First-principles data

P42/mnm MoO2(100) on Pn-3m SiC2N4(111) / r2SCAN+rVV10 with HSE06 band edges (remark: this method failed a lab check: a barrier's change between two metals on one substrate) / φ_Bn: 3.60 eV / φ_Bp: 1.96 eV
fcc Cu (110) grown on cubic ZnSe2 (110) / r2SCAN+rVV10 / shortest distance across the interface: 2.32 Å / interface dipole: -0.301 eV